Computed values

CdMnWBr7 (space group #20); r2SCAN+U+rVV10; E_f -0.89 eV/atom
Ag2VO4 (space group #2); r2SCAN+U; E_f -1.29 eV/atom
CaPoO3 (space group #173); r2SCAN; E_f -1.90 eV/atom
Ba2In2O5 (space group Ima2); r2SCAN; E_f -2.32 eV/atom
EuSbO4 (space group #15); r2SCAN; E_f -2.24 eV/atom
V2Pb15S3 (space group #164); PBEsol; E_f -0.21 eV/atom
Gd3CSe2F (space group #194); PBE; E_f -1.82 eV/atom
Cs2C(CN) (space group #139); r2SCAN; E_f -0.10 eV/atom
RbP2ON3 (space group #4); r2SCAN+rVV10; E_f -1.18 eV/atom
CaLu2Se4 (space group #227); r2SCAN+rVV10; E_f -2.09 eV/atom
YPtAs (space group #194); r2SCAN; E_f -1.38 eV/atom
Li3LaSb2 (space group P-3m1); r2SCAN+rVV10; E_f -1.02 eV/atom
CeIrSi (space group #198); r2SCAN; E_f -1.04 eV/atom
TiFe4As2 (space group #136); r2SCAN; E_f -0.21 eV/atom
Co2Ni3Zn5 (space group #99); r2SCAN; E_f -0.14 eV/atom
TiNF (space group #129); r2SCAN+rVV10; E_f -2.54 eV/atom
NaLi5B2N4 (space group #2); HSE06; E_f -0.79 eV/atom
Tl3NbS4 (space group #217); r2SCANh; E_f -0.81 eV/atom
A15 V3Au; PBEsol; E_f -0.08 eV/atom
NaTi2Se2S (space group #164); r2SCAN; E_f -1.43 eV/atom
Hf3Zr3N8 (space group R-3m); r2SCAN+rVV10; E_f -1.86 eV/atom
BaSrYPaO6 (space group #146); r2SCAN; E_f -3.63 eV/atom
Ba(AsF6)2 (space group #115); r2SCAN+rVV10; E_f -2.75 eV/atom
RbPtF3 (space group #221); r2SCAN; E_f -1.82 eV/atom
MoRhP (space group #189); PBE; E_f -0.60 eV/atom
LiScO2 (space group #141); r2SCAN; E_f -3.24 eV/atom
ZrNiH (space group Cmcm); PBE; E_f -0.46 eV/atom
Na2O2 (space group P-62m); r2SCAN; E_f -1.22 eV/atom [measured: formation enthalpy -505 kJ/mol, or -1.31 eV/atom (298 K)]
ScMgSi (space group #62); r2SCAN; E_f -0.51 eV/atom
CsHoF4 (space group #123); r2SCAN+rVV10; E_f -3.97 eV/atom
FeF2 (space group #12); r2SCAN+U; E_f -2.42 eV/atom [measured: FeF2 (P42/mnm): formation enthalpy -711.3 kJ/mol (298 K)]
TiMo4B15 (space group #160); PBE; E_f -0.38 eV/atom